DFT results

## LaAgPb (P6_3mc)
DFT (PBEsol) results
formation energy: -0.53 eV/atom

## Ca4GeTe2S3 (C2)
TPSS results
formation energy: -1.61 eV/atom

## Ca2Sc2AlSe6 (C2/m)
PET-MAD-S 1.6 (machine-learned potential) results
formation energy: -1.83 eV/atom

## K2HOBr (P2_1/m)
DFT-LDA results
remark: doubtful: it includes the strain energy of another functional's geometry
formation energy: -1.75 eV/atom

## Ca2Pb4Te3Se3 (Pmmm)
r2SCAN meta-GGA results
formation energy: -1.05 eV/atom

## BaCuO2 (P3_121)
DFT (PBEsol) results
formation energy: -1.63 eV/atom

## NaLi3Ru4O8 (C2/m)
DFT (PBEsol) results
formation energy: -1.24 eV/atom

## Nb2W3Si3C8 (P3m1)
HSE06 hybrid DFT results
formation energy: 0.30 eV/atom

## Ba2CaMg3 (P4/mmm)
MACE-MPA-0 (machine-learned potential) results
formation energy: -0.06 eV/atom

## W2Se3Te (P2/m), sheet, 1-layer slab
DFT-LDA results
remark: doubtful: it includes the strain energy of another functional's geometry
formation energy: -0.42 eV/atom

## TaRuCoZn (F-43m)
r²SCAN+rVV10 results
formation energy: -0.30 eV/atom

## Si3C2Ge (Cm)
r2SCAN meta-GGA results
formation energy: 0.30 eV/atom